Simulation summary

| Compound | Method | Remark | 0 K thermochemical limit for the reaction [eV] |
|---|---|---|---|
| gas-phase dissociative electron attachment e⁻ + GeMe3(SiH3) → GeMe2(SiH3)⁻ + CH3 | PBE0-D3(BJ)//ωB97X-D3(BJ) | not checked against measurements | 1.66 |